Calculated properties

Sn₃Y₈Te₄Se [No. 166] | r2SCAN+rVV10 | reflectivity for light of wavelength 450 nm 33 % | reflectivity for light of wavelength 550 nm 36 % | reflectivity for light of wavelength 633 nm 36 % | reflectivity for light of wavelength 650 nm 36 %